Simulation summary

Task: estimate the DD-r2SCANH result for Cs3KAg2P2 [Pm].
Answer: computed band gap 2.04 eV

Q: What does WC give for Hf6CoS2 [P-62m] (remark: doubtful: it includes the strain energy of another functional's geometry)?
A: The formation energy is -0.76 eV/atom.

Task: estimate the HSE result for CrV2CN2 [Fmmm] ((001) in-plane biaxial strain of -1%).
Answer: density of states within about 0.4 eV of the Fermi level 0.204 states/eV per atom, spin polarisation near the Fermi level 12.46 % and largest spin moment on one atom 2.028 μB

As measured, MoS2 (P63/mmc) has a formation enthalpy of -64.96 kcal/mol.
Task: estimate the DFT-LDA result for molybdenum(IV) sulfide [P6_3mc] (remark: doubtful: it includes the strain energy of another functional's geometry).
Answer: formation energy -0.82 eV/atom

Q: What does SevenNet-0 (machine-learned potential) give for MnRhNiGa [Pmmm]?
A: The bulk modulus is 139 GPa.

Task: estimate the AM05 result for V2GaB [P6_3/mmc].
Answer: density of states within about 0.2 eV of the Fermi level 0.351 states/eV per atom

Q: What does PET-OMAD-S (machine-learned potential) give for MgCd2ZnTe4 [P3m1]?
A: The volume is 32.4 Å³/atom.

Q: What does r²SCAN give for Sc5Zn4Al [P4/mmm]?
A: The computed band gap is 0.00 eV.

Task: estimate the r²SCAN result for Zr6C2N [P-31m].
Answer: volume 17.0 Å³/atom

Task: estimate the SevenNet-l3i5 (machine-learned potential) result for TaNi5 [P-62m].
Answer: shear modulus (Hill average) 55.74 GPa, Young's modulus (Hill average) 152.9 GPa, elastic constant C11 283.4 GPa, elastic constant C12 183.7 GPa, elastic constant C13 139.1 GPa and elastic constant C33 293.9 GPa

Q: What does r²SCAN give for TiMoGe [Pnma] (uniaxial strain ε = +1% along [010])?
A: The density of states within about 0.4 eV of the Fermi level is 0.495 states/eV per atom, the energy relative to the unstrained cell is 0.758 meV/atom and the uniaxial stress, positive in tension is 1.554 GPa.

Task: estimate the r²SCAN result for Lu2ScAlO6 [C2/m] (uniaxial strain ε = +1.5% along [010]).
Answer: computed band gap 4.54 eV

Q: What does HSE06+D3 give for BiTe2Cl4 [P-1] (with the lattice vectors of BiTe2Br4)?
A: The mean distance to the nearest neighbour is 2.669 Å and the mean distance from the Cl site to its first shell of neighbours is 2.742 Å.

Q: What does GGA-PBEsol give for ReNiSn [P-43m]?
A: The reflectance at 589 nm is 55.82 %, the refractive index at 589 nm is 3.965, the extinction coefficient at 589 nm is 3.353, the refractive index at 193 nm is 1.199 and the extinction coefficient at 193 nm is 2.491.

Task: estimate the HSE result for PbSnTeSe [Pmm2] (-0.5% uniaxial strain along [100]).
Answer: computed smallest direct gap 0.267 eV, energy relative to the unstrained cell 0.124 meV/atom and uniaxial stress, positive in tension -0.245 GPa

Q: What does GGA-PBEsol give for GaAlPAs [P3m1] (-1.5% biaxial strain in the (0001) plane)?
A: The lattice constant a is 3.863 Å, the lattice constant c is 6.502 Å, the density is 4.004 g/cm³, the mean distance to the nearest neighbour is 2.372 Å, the shortest distance from Al to its first shell of neighbours is 2.362 Å and the longest distance from Al to its first shell of neighbours is 2.463 Å.